{"compound": "zincblende CSi", "system": "v_C-P_Si complex, 3C polytype, charge +2, spin 1/2, about C3v symmetry, nucleus: C with 4 Si at 1.84 to 1.91 Å, 4.87 Å from the atom with the most spin, mean of 3 alike", "method": "DD-PBE0 on HSE06 geometries", "¹³C Fermi contact term a [MHz]": 8.73, "axial component b of the carbon-13 hyperfine tensor (A∥ = a + 2b) [MHz]": 3.40, "spin-up minus spin-down electron count in the atom's Voronoi cell [electrons]": 0.031}
{"compound": "cubic C", "space_group": "Fd-3m", "system": "v_C-Si_C complex, charge 0, spin 1, about D3d symmetry, nucleus: C with 3 C at 1.52 to 1.54 Å and 1 Si at 1.99 Å, with the most spin, mean of 6 alike", "method": "DD-PBE0 on HSE06 geometries", "¹³C Fermi contact term a [MHz]": 36.0, "axial component b of the carbon-13 hyperfine tensor (A∥ = a + 2b) [MHz]": 11.7, "spin-up minus spin-down electron count in the atom's Voronoi cell [electrons]": 0.203}